When SrO (Fm-3m) is measured, the band gap is 5.8 eV. With HISS+SOC, we obtain for rocksalt strontia a calculated Eg of 5.53 eV.
Calculations on CFC-13 (CClF3) (space group Cmc2_1) with rVV10 (remark: without LO-TO splitting) yield a highest-frequency Γ mode without LO–TO splitting of 1080 cm⁻¹.
Calculations on In2Zr (space group Fddd) with r2SCAN yield a crystallographic density Dx of 7.706 g/cm^3, a mean nearest-neighbor separation of 3.018 Å, a cell parameter a of 5.905 Å, a b-axis length of 9.078 Å, a unit-cell parameter c of 10.32 Å and an average distance from the In site to its 10 nearest neighbors of 3.159 Å.
Calculations on C4NbSi2Ta (space group P3m1) (-2.4% uniaxial strain along [11-20], other dimensions held) with HSE06 yield a DOS within ~0.2 eV of EF of 0.276 states/eV per atom, a strain-induced change in total energy of 9.107 meV/atom and a uniaxial stress σ (positive in tension) of -10.32 GPa.